Relaxed structures from a DFT study of Sn at the Σ5 (001) twist grain boundary in bcc Mo

They can include metastable forms and reference structures, such as a clean host or a free molecule. Learned potentials proposed many of the starting structures, and made any amorphous part.

A bicrystal and its third vector (Mo163Sn), relaxed in r2SCAN:
164
Lattice="9.9636 0 0.0024 0 9.9636 -0.0025 -1.9779 1.9777 26.2432" pbc="T T T"
Mo 5.395 1.913 -0.001
Mo 3.562 5.06 -0.002
Mo 0.416 6.897 -0.003
Mo 2.546 2.243 0.388
Mo 6.415 4.727 0.388
Mo 7.529 7.226 0.389
Mo 1.431 9.71 0.387
Mo 3.637 0.345 1.726
Mo 0.346 1.645 1.728
Mo 8.618 5.328 1.727
Mo 5.328 6.626 1.727
Mo 7.365 2.422 1.922
Mo 4.48 3.487 1.946
Mo 1.596 4.549 1.92
Mo 2.385 7.406 1.92
Mo 9.463 8.466 1.946
Mo 6.58 9.529 1.919
Mo 8.488 0.495 3.415
Mo 5.458 1.496 3.411
Mo 2.486 2.451 3.398
Mo 9.468 3.486 3.407
Mo 6.482 4.517 3.398
Mo 3.507 5.476 3.416
Mo 0.476 6.477 3.41
Mo 7.469 7.434 3.401
Mo 4.484 8.465 3.407
Mo 1.498 9.499 3.395
Mo 3.488 0.489 4.943
Mo 0.495 1.505 4.939
Mo 8.47 5.472 4.946
Mo 5.477 6.486 4.94
Mo 7.468 2.489 4.984
Mo 4.485 3.486 5.002
Mo 1.499 4.482 4.991
Mo 2.488 7.472 4.985
Mo 9.466 8.469 5
Mo 6.481 9.462 4.993
Mo 5.477 1.493 6.548
Mo 2.49 2.492 6.545
Mo 9.464 3.487 6.543
Mo 6.472 4.487 6.542
Mo 4.487 8.467 6.545
Mo 1.491 9.469 6.54
Mo 8.47 0.494 6.554
Mo 3.491 5.477 6.562
Mo 0.497 6.476 6.551
Mo 7.475 7.47 6.554
Mo 0.494 1.495 8.092
Mo 7.476 2.495 8.108
Mo 8.464 5.487 8.107
Mo 5.478 6.471 8.1
Mo 2.498 7.469 8.109
Mo -0.494 8.461 8.144
Mo 3.483 10.462 8.09
Mo 4.485 3.472 8.157
Mo 1.495 4.493 8.152
Mo 6.478 9.468 8.158
Mo 5.48 1.498 9.674
Mo 2.495 2.524 9.688
Mo -0.485 3.489 9.668
Mo 6.46 4.488 9.682
Mo 3.48 5.445 9.718
Mo 0.502 6.47 9.693
Mo 7.492 7.514 9.716
Mo 4.511 8.451 9.684
Mo 1.485 9.454 9.666
Mo 8.464 10.428 9.688
Mo 0.48 1.534 11.121
Mo 3.449 10.404 11.119
Mo 7.556 2.563 11.182
Mo 8.379 5.403 11.186
Mo 5.499 6.467 11.16
Mo 2.609 7.505 11.182
Mo -0.366 8.32 11.329
Mo 4.628 3.316 11.383
Mo 1.353 4.609 11.388
Mo 6.291 9.63 11.42
Mo 2.406 2.678 12.711
Mo 3.561 5.187 12.729
Mo 7.429 7.723 12.733
Mo 8.463 10.248 12.713
Mo -0.519 3.145 13.07
Mo 6.411 4.902 13.123
Sn 1.36 9.815 13.12
Mo 4.661 7.929 13.174
Mo 6.7 2.049 13.513
Mo -0.731 5.916 13.506
Mo 1.797 6.952 13.526
Mo 4.187 10.859 13.529
Mo 1.176 4.784 14.821
Mo 4.829 3.114 14.861
Mo -0.131 8.084 14.91
Mo 6.118 9.807 14.85
Mo 1.952 1.938 15.122
Mo 7.979 3.987 15.083
Mo 4.073 6.044 15.062
Mo 6.915 6.867 15.057
Mo 3.045 8.932 15.119
Mo -0.948 11.061 15.056
Mo 6.956 1.968 16.524
Mo -0.938 5.98 16.526
Mo 7.981 8.954 16.547
Mo -0.001 2.999 16.554
Mo 3.009 3.968 16.568
Mo 5.999 4.948 16.561
Mo 1.976 6.953 16.551
Mo 5 7.967 16.571
Mo 1.001 9.937 16.572
Mo 4.034 10.946 16.554
Mo 4.983 2.973 18.086
Mo 7.982 3.966 18.144
Mo 1.016 4.967 18.081
Mo 4.006 5.964 18.136
Mo 6.998 6.953 18.136
Mo 0.008 7.958 18.095
Mo 3.006 8.946 18.149
Mo 6.004 9.947 18.087
Mo -0.983 10.949 18.13
Mo 2.009 1.972 18.151
Mo 6.988 1.979 19.679
Mo 0.014 2.975 19.694
Mo 3.004 3.965 19.695
Mo 5.998 4.96 19.702
Mo -0.982 5.964 19.687
Mo 2.005 6.958 19.687
Mo 4.998 7.953 19.698
Mo 7.987 8.949 19.69
Mo 1.016 9.943 19.698
Mo 4.003 10.942 19.696
Mo 4.997 2.974 21.242
Mo 1.009 4.969 21.246
Mo 0.016 7.955 21.241
Mo 5.993 9.952 21.248
Mo 2 1.977 21.301
Mo 7.997 3.965 21.301
Mo 4 5.957 21.26
Mo 6.983 6.959 21.298
Mo 3.016 8.947 21.3
Mo -0.981 10.94 21.253
Mo 6.986 1.996 22.825
Mo 0.013 2.972 22.835
Mo 3.007 3.946 22.833
Mo 6.028 4.97 22.846
Mo -1.018 5.958 22.84
Mo 2.005 6.977 22.826
Mo 4.997 7.956 22.837
Mo 7.988 8.928 22.831
Mo 1.046 9.95 22.844
Mo 3.962 10.938 22.843
Mo 4.998 2.968 24.297
Mo 1.076 5.068 24.319
Mo 3.933 5.854 24.321
Mo 0.013 7.952 24.295
Mo 6.061 10.048 24.319
Mo -1.047 10.837 24.318
Mo 1.856 2.126 24.518
Mo -1.826 3.817 24.512
Mo 6.839 7.106 24.517
Mo 3.156 8.799 24.511
Mo 6.238 4.903 25.855
Mo -1.227 6.018 25.852
Mo 1.257 9.884 25.852
Mo 3.755 10.999 25.853
Mo 6.565 2.057 26.242

A bicrystal and its third vector (Mo81Sn), relaxed in r2SCAN:
82
Lattice="4.9818 -4.9818 0.0033 4.9818 4.9818 0.0005 -1.9743 1.977 26.2901" pbc="T T T"
Mo 8.538 0.089 0.009
Mo 5.402 1.912 0.002
Mo 1.433 -0.252 0.386
Mo 2.551 2.249 0.388
Mo 5.333 -3.335 1.73
Mo 3.635 0.351 1.729
Mo 6.581 -0.432 1.924
Mo 7.367 2.427 1.925
Mo 4.484 3.491 1.948
Mo 4.486 -1.492 3.408
Mo 1.502 -0.461 3.398
Mo 8.492 0.5 3.418
Mo 5.458 1.499 3.413
Mo 2.488 2.46 3.401
Mo 5.478 -3.47 4.942
Mo 3.49 0.495 4.944
Mo 2.487 -2.486 4.986
Mo 6.482 -0.495 4.994
Mo 4.485 3.493 5.003
Mo 4.484 -1.491 6.545
Mo 1.489 -0.488 6.544
Mo 8.471 0.501 6.562
Mo 5.476 1.499 6.552
Mo 2.492 2.496 6.551
Mo 2.496 -2.485 8.11
Mo 3.484 0.509 8.096
Mo 0.494 1.494 8.094
Mo 6.482 -0.488 8.16
Mo 4.485 3.48 8.151
Mo 4.505 -1.503 9.674
Mo 1.486 -0.504 9.667
Mo 8.461 0.472 9.712
Mo 5.481 1.494 9.688
Mo 2.507 2.529 9.7
Mo 3.459 0.428 11.137
Mo 0.494 1.531 11.124
Mo 2.588 -2.441 11.192
Mo 4.602 3.338 11.347
Mo 6.317 -0.361 11.423
Mo 2.411 2.687 12.736
Mo 3.491 5.225 12.747
Sn 1.361 -0.145 13.15
Mo 4.585 -1.954 13.173
Mo 6.745 1.977 13.539
Mo 4.198 0.897 13.554
Mo 6.134 -0.165 14.876
Mo 4.858 3.081 14.947
Mo -0.925 1.072 15.099
Mo 3.05 -1.02 15.161
Mo 1.947 1.947 15.157
Mo 4.996 -1.992 16.618
Mo 1.014 -0.03 16.624
Mo 4.046 0.991 16.594
Mo 6.972 1.964 16.581
Mo 3.011 3.964 16.604
Mo 6.012 -0.015 18.135
Mo 4.997 2.97 18.143
Mo 3.012 -1.021 18.198
Mo -0.967 0.981 18.183
Mo 2.027 1.97 18.197
Mo 1.03 -0.026 19.749
Mo 4.014 0.976 19.743
Mo 7.001 1.973 19.731
Mo 0.027 2.969 19.744
Mo 3.016 3.961 19.74
Mo 6.004 -0.014 21.3
Mo -0.968 0.972 21.307
Mo 2.013 1.975 21.35
Mo 5.01 2.97 21.29
Mo 3.029 -1.019 21.352
Mo 1.058 -0.012 22.896
Mo 3.976 0.972 22.893
Mo 6.999 1.995 22.874
Mo 0.026 2.971 22.883
Mo 3.017 3.943 22.879
Mo 5.007 2.969 24.342
Mo 6.07 0.086 24.369
Mo 3.943 5.85 24.37
Mo 3.168 -1.17 24.565
Mo 1.866 2.125 24.566
Mo 1.269 -0.079 25.904
Mo 3.765 1.034 25.901
